Simulation summary

## monoclinic (P21/c) Hf0.5Zr0.5O2 with Ga on 6.25% of the cation sites and F on 3.12% of the anion sites, stress-free, one quasi-random Hf15Zr15Ga2O62F2 cell
r²SCAN results
remark: not checked against measurements
energy difference from the polar Pca2_1 phase, E − E(Pca2_1): -48.3 meV per formula unit

## Ni-doped, O-deficient tetragonal Hf0.5Zr0.5O2 (P42/nmc) with Ni on 6.25% of cation sites and compensating vacancies on 3.12% of O sites, fully relaxed Hf15Zr15Ni2O62 supercell, one special quasi-random structure
DFT-LDA results
remark: the same calculation in r2SCAN+rVV10 missed its lab check
energy difference from the polar Pca2_1 phase, E − E(Pca2_1): -10.9 meV per formula unit